Calculated properties

According to r2SCAN+rVV10, the reaction MoOF4 → MoOF3* + F* at a full inhibitor layer of (dimethylamino)trimethylsilane (bound by SiMe3(NMe2) → SiC5H14N* + ½ H2; 2.0 per nm²) on clean (110) facet of Mo (surface cell area 1.54 nm²) (remark: the inhibitors move aside, over an unknown barrier) has a shorter forming-or-breaking Mo-F distance at the TS of 2.19 angstrom, a max of the two reacting Mo-F distances at the TS of 2.62 angstrom and a transition-state Mo–Mo separation at the reaction centre of 3.11 angstrom. According to r2SCAN+rVV10, the reaction MoF6 → MoF5* + F* at a full inhibitor layer of 3-hexyne (bound by hexyne → C6H9* + ½ H2; 2.8 per nm²), less one molecule per cell, on bare TiN(100) slab (surface cell area 1.78 nm²) (remark: an unconfirmed saddle; its electronic state is in doubt) has a reacting Mo-F distance at the transition state of 2.78 angstrom and a reacting F-Ti distance at the transition state of 1.94 angstrom.